Computed values

Q: What does HISS give for C_i near the SiO₂/4H-SiC interface, polar (0001) and (000-1) faces (6.1 Å inside 4H-SiC at interface 2 with SiO₂ (C face, (0001̄)), bonds to 1 C plus 2 Si in the +2 charge state and to 4 Si in the -2 charge state) (remark: one site in one model; a lower state of another sort isn't counted; the defect moves or rebonds away from this site; its depth differs with its charge; the same calculation in HSE06 missed its lab check)?
A: The transition level above valence band of 4H-SiC (-1/-2) is 3.15 eV.

Task: estimate the DFT (r2SCAN) result for F on O's site next to interstitial H in α-quartz SiO2 (space group P3221) (net spin 0 μB at charge +2 and 1 μB at charge +1, in a metastable form at charge +1) (remark: one charge is never the lowest (negative U); the pair isn't bound at some charges; one vibration describes it poorly; from an extrapolated curve; such values missed their lab check).
Answer: Huang Rhys factor (charge +1, from the geometry of charge +2) 160

Q: What does HSE06 on r²SCAN geometries give for a Zn atom (bonded to 4 O; 3.69 Å from the defect) at an O vacancy holding one H (charge +1; as H on metal; the missing O was bonded to 2 In and 2 Zn; nearest metals Zn at 2.0 Å, In at 2.3 Å, In at 2.3 Å, Zn at 3.0 Å and Zn at 3.1 Å) in amorphous 2:1:3 indium-gallium-zinc oxide (remark: such values missed their lab check; a learned potential made the glass)?
A: The quadrupole coupling C_Q of ⁶⁷Zn is 29.2 MHz.

Task: estimate the r²SCAN-D4//ωB97X-D3(BJ) result for ReCl₅ + SiH₂ → Re(SiH₂Cl)Cl₄ (insertion, gas phase) (remark: the same calculation in ωB97M-V missed its lab check on transition metals' reaction enthalpies; strong spin-orbit coupling is left out; the bond is only partly broken in the product).
Answer: reaction enthalpy at 298 K -290.6 kJ/mol

Q: What does optB88-vdW//rev-vdW-DF2 give for CH₃C(CH₂)CH₃ adsorbed on the Ni(111) surface (remark: the same calculation in rev-vdW-DF2 missed its lab check on binding energies)?
A: The harmonic free energy of adsorption at 10 Pa (200 °C) is 0.22 eV, the harmonic free energy of adsorption at 10 Pa (300 °C) is 0.49 eV and the harmonic free energy of adsorption at 10 Pa (400 °C) is 0.75 eV.

Q: What does rev-vdW-DF2 give for *CH₃CO → *CH₃C + *O over Rh(100)?
A: The C-O distance in the transition state (breaking bond) is 2.03 Å, the magnitude of the transition state's imaginary frequency (rigid slab) is 402 cm-1, the net Bader charge on the adsorbate in the transition state is -0.68 e and the zero-point correction to the forward barrier is -0.05 eV.

Q: What does DFT (r2SCAN) give for an isolated 3 nm thick (101̄0) slab of Al₃Pd₂ (space group P3̄m1) (25 atomic layers, Al-terminated on both sides, T = 300 K, transport along [0001]) (remark: not checked against measurements)?
A: The ballistic conductance per width (Fermi level shifted by -0.2 eV) is 13.9 G₀/nm, the ballistic conductance per width (Fermi level shifted by -0.1 eV) is 12.7 G₀/nm, the ballistic conductance per width (Fermi level shifted by +0.1 eV) is 12.5 G₀/nm and the ballistic conductance per width (Fermi level shifted by +0.2 eV) is 13.1 G₀/nm.

Q: What does PBE0-D3(BJ)/SMD//B3LYP-D4 give for the Si–O bond-breaking reaction of the SiO₂ model cluster Si(OSiH₃)(OH)F-OSiH₃ with HF and H₃PO₄ in water (associative mechanism, 3 additional explicit waters, preformed etchant complex at 1 mol/L) (remark: this method missed its lab check)?
A: The Gibbs energy barrier at 25 °C (largest rise from the reactants or any minimum reached first) is 41.8 kJ/mol and the log10 of the Eyring rate per bond in s⁻¹ (25 °C, 1 mol/L of preassociated etchant) is 5.5.

Task: estimate the transition-state theory on HSE06-D3(BJ)//r²SCAN+rVV10 result for the ligand transfer F* + SiCl3(CH3) → Cl* + SiFCl2(CH3), which hands Cl to a top Al atom (originally bonded to 4 F and 2 O) on a-AlOF (1.39 nm² surface cell) (remark: r2SCAN+rVV10 missed its lab check on barriers; one site of one small amorphous model; the barrier may be largely the molecule's release from another site; the starting site has a lower form).
Answer: log10 of the rate of crossing the barrier in s⁻¹ (from the gas at 1 Torr, per free site, 150 °C) -5.4, log10 of the rate of crossing the barrier in s⁻¹ (from the gas at 1 Torr, per free site, 250 °C) -4.3, log10 of the rate of crossing the barrier in s⁻¹ (from the gas at 1 Torr, per free site, 350 °C) -3.5, log10 of the rate constant of crossing the barrier in s⁻¹ (from the adsorbed state, 150 °C) -1.8, log10 of the rate constant of crossing the barrier in s⁻¹ (from the adsorbed state, 250 °C) 0.9 and log10 of the rate constant of crossing the barrier in s⁻¹ (from the adsorbed state, 350 °C) 2.7

Task: estimate the DFT (PBEsol) result for the band of the antisymmetric N-H stretch of NH2 bonded to Si (the higher in wavenumber of 2 such; one mode per cell) at the reacting site before the step N-H* + Hf(NMe2)4 → N-Hf(NMe2)3* + HNMe2 on amorphous Si₃N₄ with 4.3 NH₂/nm² and 4.3 NH/nm² (cell area 1.2 nm²) (remark: such values missed their lab check in r2SCAN+rVV10; one small patch, and a learned potential made the glass).
Answer: harmonic wavenumber 3507 cm-1

Q: What does hybrid DFT (HSE06) give for Co_Al in ordered In₀.₅Al₀.₅P (space group P4̄m2) (μ_i = μ_i(pure element) for every species) (remark: a hybrid suits this metal reservoir poorly; not checked against measurements)?
A: The formation energy with Fermi level in mid gap is 1.04 eV, the most stable charge with Fermi level in mid gap is -1 e, the formation energy with Fermi level at valence band top (charge 0) is 2.00 eV and the formation energy with Fermi level at valence band top (charge -1) is 2.17 eV.

Task: estimate the DFT-LDA result for perovskite SrTiO₃ with 1 Sr replaced by La and 1 Ti by Al in a supercell of 4 formula units (lowest arrangement found, (111) film clamped to the lattice of SrRuO3, space group P1, pseudocubic axes a ≤ b ≤ c) (remark: the same calculation in r2SCAN+rVV10 missed its lab check; functionals disagree on how polar it is; for one orientation of the dopants; the cell is polar, so this may be a frozen ferroelectric's response; r2SCAN+rVV10 missed a lab check of how strain shifts anatase's soft mode; omits the quantum motion that keeps real SrTiO3 non-polar).
Answer: soft-mode share of the ionic permittivity along c 0.12